First-principles data

Q: What does r²SCAN ΔSCF on HSE06 geometries give for a Si atom (bonded to 4 Si at 2.35 to 2.43 Å; 0.5 Å into the Si from the interface) in a stack of SiO$_2$/Si(001) (biaxial strain: 1.5%, compressive) (remark: atoms' shifts narrowly missed their lab check; one small model of the interface; the frozen core made Si's shifts 12% too large in test molecules)?
A: The core-level Si 2p binding-energy shift (relative to the mean line inside the Si) is 0.14 eV.

Task: estimate the r²SCAN ΔSCF result for F$_{\mathrm{i}}$–F$_{\mathrm{i}}$ in diamond cubic silicon [Fd-3m, cubic] (charge 0, atom: Si with 4 Si at 2.28 to 2.37 Å and 1 F at 2.55 Å, 2.5 Å from the defect) (remark: such values missed their lab check; one k-point can split like atoms by about 0.3 eV; the frozen core may make Si's shifts 10 to 20% too large).
Answer: core-level Si 2p binding-energy shift (relative to the perfect crystal) -0.31 eV, initial-state part of the Si 2p shift (relative to the perfect crystal) -0.31 eV and final-state (screening) part of the Si 2p shift (relative to the perfect crystal) 0.00 eV